We ran r2SCAN with HSE06 band edges on Ag_i in C-type scandium oxide (remark: a further charge may be stable; a lower state may be missing) and found that its highest stable charge q is 3 e.

We ran HSE06 ΔSCF on r2SCAN geometries on Bi_In in zinc-blende indium phosphide (charge 0, atom: In with 4 P at 2.54 to 2.56 Å, 4.2 Å from the defect) (remark: such values missed their lab check, which had only other elements; one k-point can split like atoms by about 0.3 eV) and found that its ΔBE(In 3d) vs. defect-free bulk is -0.02 eV.

When the band of the C-C stretch of CH bonded to two C and Cu (mixed with the bend of CH bonded to two C and Cu; C-C stretch of CH bonded to two C; the higher in wavenumber of 2 such; one mode per cell) at the reacting site after the step RuCp2 → Ru(C5H5)* + C5H5* on bare Cu(111) (0.9 nm² cell) is calculated with r2SCAN+rVV10 (remark: such values missed their lab check in r2SCAN+rVV10; the product may have lower forms), the harmonic normal-mode frequency is 1344 cm⁻¹.

When a Ga atom (with a share of the trapped electrons; neighbours O at 1.88, 1.88, 2.08 and 2.14 Å; nearest metal In at 2.71 Å; 1.79 Å from the defect) at an O vacancy with one H 2.3 Å away (charge -1; as H on metal; the missing O was bonded to 3 In and 1 Ga; the metals nearest to the vacant site are Ga at 1.8 Å, In at 2.1 Å, In at 2.3 Å, In at 2.7 Å and Zn at 3.0 Å) in amorphous In-Ga-Zn oxide (In:Ga:Zn = 3:1:2) is calculated with r²SCAN (remark: a learned potential made the glass; the structure isn't a minimum in HSE06; it may ionize in a larger cell; metals trap two of the electrons, and in HSE06 such forms are almost never as stable as charge +1), the increase in s-electron count within the atomic sphere relative to the same atom without the defect is 0.08.